[HSE06] SnCu2Cs2Se4 (No. 72): cell volume per atom = 29.6 Å3/atom